First-principles data

With DFT (PBE), we obtain for R8 germanium (+0.8% equibiaxial strain in (0001)) a (0001) out-of-plane strain of -0.506 %.
Calculations on Na$_8$InHg$_3$Pb$_4$ (space group P$\bar{6}$m2) (+1.5% equibiaxial strain in (0001)) with DFT (PBE) yield a (0001) out-of-plane strain of -0.469 %.
Calculations on CoZnOS (space group P3m1) (-2.4% equibiaxial strain in (0001)) with DFT (PBEsol) yield a (0001) out-of-plane strain of 1.768 %.
Calculations on ordered LiTa$_{0.5}$Nb$_{0.5}$S$_3$ (space group R3) (+2% equibiaxial strain in (0001)) with DFT (PBE) yield a (0001) out-of-plane strain of -1.362 %.
Calculations on GeBi$_2$Sb$_2$Te$_7$ (space group P$\bar{3}$m1) (-1.2% equibiaxial strain in (0001)) with rev-vdW-DF2 yield a (0001) out-of-plane strain of 1.326 %.
Calculations on TiSnTaS6 (space group P3m1) (-1% biaxial strain in the (0001) plane) with r2SCAN+D3(BJ) yield a (0001) out-of-plane strain of 0.521 %.
With DFT (PBE), we obtain for K$_2$CdSe$_2$O$_6$ (space group R$\bar{3}$m) (-0.5% equibiaxial strain in (0001)) a (0001) out-of-plane strain of 0.344 %.
Calculations on Ga3V3N8 (space group P-6) (+1% biaxial strain in the (0001) plane) with DFT (PBEsol) yield a (0001) out-of-plane strain of -0.694 %.
With DFT (PBEsol), we obtain for wurtzite ZnO (space group P63mc) (-1.5% biaxial strain in the (0001) plane) a (0001) out-of-plane strain of 1.509 %.
With PBE+D3(BJ), we obtain for ordered W$_{0.75}$Mo$_{0.25}$S$_2$ (space group P$\bar{6}$m2) (-2.25% equibiaxial strain in (0001)) a (0001) out-of-plane strain of 0.762 %.
With rev-vdW-DF2, we obtain for ordered MoS$_{0.5}$Se$_{1.5}$ (space group P3m1) (+2% equibiaxial strain in (0001)) a (0001) out-of-plane strain of -0.922 %.
With rev-vdW-DF2, we obtain for WMoTe4 (space group P-3m1) (+1.5% biaxial strain in the (0001) plane) a (0001) out-of-plane strain of -0.761 %.
With DFT (PBE), we obtain for 21R-SiC (space group R3m) (+2.4% biaxial strain in the (0001) plane) a (0001) out-of-plane strain of -0.432 %.
Calculations on K$_5$AgS$_3$ (space group P$\bar{6}$2m) (+3% equibiaxial strain in (0001)) with DFT (PBEsol) yield a (0001) out-of-plane strain of 0.020 %.
With DFT (PBEsol), we obtain for ε-tantalum nitride (space group P$\bar{6}$2m) (+2% equibiaxial strain in (0001)) a (0001) out-of-plane strain of -0.943 %.
Calculations on ordered In$_{0.5}$Ga$_{0.5}$Se (space group P3m1) (+0.75% equibiaxial strain in (0001)) with r2SCAN+D3(BJ) yield a (0001) out-of-plane strain of -0.426 %.
With DFT (PBEsol), we obtain for GaSbP$_6$ (space group R3m) (+2% equibiaxial strain in (0001)) a (0001) out-of-plane strain of -2.267 %.
Calculations on Cd2HgF6 (space group P-3m1) (+1.5% biaxial strain in the (0001) plane) with r2SCAN meta-GGA yield a (0001) out-of-plane strain of -1.976 %.
Calculations on Zn3SSeTe (space group P3m1) (ε_biax = +0.75% in the (0001) plane) with DFT (PBE) yield a (0001) out-of-plane strain of -0.438 %.
Calculations on low quartz (silica) (+1% equibiaxial strain in (0001)) with r2SCAN meta-GGA yield a (0001) out-of-plane strain of -0.234 %.
Calculations on ordered SnS$_{1.75}$Se$_{0.25}$ (space group R3m) (+3.6% equibiaxial strain in (0001)) with DFT (PBEsol) yield a (0001) out-of-plane strain of -1.643 %.
With DFT (PBEsol), we obtain for ordered Mg$_{0.2}$Zn$_{0.8}$S$_{0.8}$Se$_{0.2}$ (space group R3m) (-1.2% equibiaxial strain in (0001)) a (0001) out-of-plane strain of 0.821 %.
With DFT (PBEsol), we obtain for ordered K$_{0.5}$Li$_{0.5}$TaO$_3$ (space group R3) (-1.5% equibiaxial strain in (0001)) a (0001) out-of-plane strain of 0.569 %.
Calculations on LaYGeI$_2$ (space group R3m) (+3% equibiaxial strain in (0001)) with PBE+D3(BJ) yield a (0001) out-of-plane strain of -2.179 %.
Calculations on PbSnAs2 (space group R3m) (+1.6% biaxial strain in the (0001) plane) with PBE+D3(BJ) yield a (0001) out-of-plane strain of -1.178 %.
Calculations on YNi$_5$ (space group P6/mmm) (+2% equibiaxial strain in (0001)) with DFT (PBEsol) yield a (0001) out-of-plane strain of -1.327 %.
With DFT (PBEsol), we obtain for BiRu$_2$AsO$_6$ (space group R3) (-1% equibiaxial strain in (0001)) a (0001) out-of-plane strain of 1.321 %.
Calculations on ordered CdSe$_{0.25}$Te$_{0.75}$ (space group P3m1) (+1% equibiaxial strain in (0001)) with DFT (PBE) yield a (0001) out-of-plane strain of -0.759 %.
With DFT (PBE), we obtain for hexagonal lanthanum chloride (space group P6$_3$/m) (-0.8% equibiaxial strain in (0001)) a (0001) out-of-plane strain of 0.706 %.
With rev-vdW-DF2, we obtain for ordered W$_{0.5}$Mo$_{0.5}$Se$_2$ (space group P$\bar{6}$m2) (-0.8% equibiaxial strain in (0001)) a (0001) out-of-plane strain of 0.374 %.
With rev-vdW-DF2, we obtain for GeGa$_2$Te$_4$ (space group R$\bar{3}$m) (+1.6% equibiaxial strain in (0001)) a (0001) out-of-plane strain of -2.417 %.
Calculations on Nb$_3$CN$_2$ (space group P$\bar{6}$m2) (-4.5% equibiaxial strain in (0001)) with DFT (PBE) yield a (0001) out-of-plane strain of 1.613 %.